Calculated properties

We ran r2SCAN on Al1 Mo14 W1 (space group No. 123) and found that its ħω_p (intraband, unscreened) is 4.54 eV, its ħω of the lowest plasmon is 15.70 eV, its Q_LSP (−ε′/ε″) at 633 nm is 0.14, its solar absorptance at zero transmittance is 34 %, its fraction of daylight transmitted by a 10-nm-thick film is 16 % and its hyperbolic bandwidth is 0.00 eV.

We ran r2SCAN on Ba2Mg4In3Sn (space group P-4m2) and found that its ħω_p (intraband, unscreened) is 4.02 eV, its smallest eigenvalue of the unscreened plasma frequency tensor is 2.76 eV, its ħω of the lowest plasmon is 10.48 eV, its Q_LSP (−ε′/ε″) at 633 nm is 0.07, its solar absorptance at zero transmittance is 41 % and its fraction of daylight transmitted by a 10-nm-thick film is 28 %.

When B2 Ni1 Ta1 (space group No. 62) is calculated with r2SCAN, the ħω_p (intraband, unscreened) is 3.11 eV, the smallest eigenvalue of the unscreened plasma frequency tensor is 1.97 eV, the ħω of the lowest plasmon is 23.74 eV, the solar absorptance at zero transmittance is 44 %, the fraction of daylight transmitted by a 10-nm-thick film is 23 % and the hyperbolic bandwidth is 0.00 eV.

We ran r2SCAN on Au1 B2 Mg2 Rh5 (space group No. 127) and found that its ħω_p (intraband, unscreened) is 4.44 eV, its smallest eigenvalue of the unscreened plasma frequency tensor is 2.35 eV, its ħω of the lowest plasmon is 15.14 eV, its Q_LSP (−ε′/ε″) at 633 nm is 0.08, its solar absorptance at zero transmittance is 40 % and its fraction of daylight transmitted by a 10-nm-thick film is 22 %.

We ran r2SCAN on Mo2 P3 (space group No. 187) and found that its ħω_p (intraband, unscreened) is 2.73 eV, its smallest eigenvalue of the unscreened plasma frequency tensor is 0.86 eV, its ħω of the lowest plasmon is 9.22 eV, its solar absorptance at zero transmittance is 56 %, its fraction of daylight transmitted by a 10-nm-thick film is 30 % and its hyperbolic bandwidth is 0.20 eV.

When Bi1 Pt1 Sr1 (space group No. 109) is calculated with r2SCAN+rVV10, the ħω_p (intraband, unscreened) is 3.37 eV, the smallest eigenvalue of the unscreened plasma frequency tensor is 3.08 eV, the ħω of the lowest plasmon is 11.49 eV, the Q_LSP (−ε′/ε″) at 633 nm is 0.24, the solar absorptance at zero transmittance is 53 % and the fraction of daylight transmitted by a 10-nm-thick film is 47 %.

When As1 Rh1 Sc1 (space group No. 62) is calculated with r2SCAN, the ħω_p (intraband, unscreened) is 2.74 eV, the smallest eigenvalue of the unscreened plasma frequency tensor is 1.88 eV, the ħω of the lowest plasmon is 19.41 eV, the solar absorptance at zero transmittance is 52 %, the fraction of daylight transmitted by a 10-nm-thick film is 25 % and the hyperbolic bandwidth is 0.00 eV.

When Hf1 Rh1 Ru1 Zr1 (space group No. 216) is calculated with r2SCAN, the ħω_p (intraband, unscreened) is 5.25 eV, the ħω of the lowest plasmon is 12.07 eV, the Q_LSP (−ε′/ε″) at 633 nm is 0.01, the solar absorptance at zero transmittance is 43 %, the fraction of daylight transmitted by a 10-nm-thick film is 34 % and the interband ε2 averaged over 800–2500 nm is 28.

We ran r2SCAN on In3 La4 Rh1 (space group No. 123) and found that its ħω_p (intraband, unscreened) is 3.41 eV, its smallest eigenvalue of the unscreened plasma frequency tensor is 2.39 eV, its ħω of the lowest plasmon is 11.33 eV, its Q_LSP (−ε′/ε″) at 633 nm is 0.10, its solar absorptance at zero transmittance is 41 % and its fraction of daylight transmitted by a 10-nm-thick film is 23 %.

We ran r2SCAN on Al1 Mn1 Sc2 (space group No. 123) and found that its ħω_p (intraband, unscreened) is 3.89 eV, its smallest eigenvalue of the unscreened plasma frequency tensor is 3.26 eV, its ħω of the lowest plasmon is 13.96 eV, its solar absorptance at zero transmittance is 46 %, its fraction of daylight transmitted by a 10-nm-thick film is 30 % and its hyperbolic bandwidth is 0.00 eV.

When Ge2 Ni2 Sm1 (space group No. 139) is calculated with r2SCAN, the ħω_p (intraband, unscreened) is 4.88 eV, the smallest eigenvalue of the unscreened plasma frequency tensor is 4.42 eV, the ħω of the lowest plasmon is 15.82 eV, the solar absorptance at zero transmittance is 46 %, the fraction of daylight transmitted by a 10-nm-thick film is 41 % and the hyperbolic bandwidth is 0.00 eV.

When BaIrZnIn2 (space group P4/mmm) is calculated with r2SCAN, the ħω_p (intraband, unscreened) is 2.99 eV, the smallest eigenvalue of the unscreened plasma frequency tensor is 2.86 eV, the ħω of the lowest plasmon is 11.67 eV, the solar absorptance at zero transmittance is 56 %, the fraction of daylight transmitted by a 10-nm-thick film is 25 % and the hyperbolic bandwidth is 0.00 eV.

When TiVCP (space group P-6m2) is calculated with r2SCAN, the ħω_p (intraband, unscreened) is 2.18 eV, the ħω of the lowest plasmon is 21.60 eV, the solar absorptance at zero transmittance is 45 %, the fraction of daylight transmitted by a 10-nm-thick film is 26 %, the hyperbolic bandwidth is 0.00 eV and the interband ε2 averaged over 800–2500 nm is 42.

We ran r2SCAN on Ti2ReOs (space group Fm-3m) and found that its ħω_p (intraband, unscreened) is 6.53 eV, its ħω of the lowest plasmon is 12.66 eV, its solar absorptance at zero transmittance is 43 %, its fraction of daylight transmitted by a 10-nm-thick film is 17 % and its interband ε2 averaged over 800–2500 nm is 16.

When Sn6 Ta6 Zr1 (space group No. 191) is calculated with r2SCAN, the ħω_p (intraband, unscreened) is 2.90 eV, the smallest eigenvalue of the unscreened plasma frequency tensor is 2.51 eV, the ħω of the lowest plasmon is 17.59 eV, the solar absorptance at zero transmittance is 45 %, the fraction of daylight transmitted by a 10-nm-thick film is 23 % and the hyperbolic bandwidth is 0.00 eV.

We ran r2SCAN on Al1 Pd2 Sc1 (space group No. 194) and found that its ħω_p (intraband, unscreened) is 5.04 eV, its smallest eigenvalue of the unscreened plasma frequency tensor is 4.15 eV, its ħω of the lowest plasmon is 12.50 eV, its Q_LSP (−ε′/ε″) at 633 nm is 0.25, its solar absorptance at zero transmittance is 40 % and its fraction of daylight transmitted by a 10-nm-thick film is 45 %.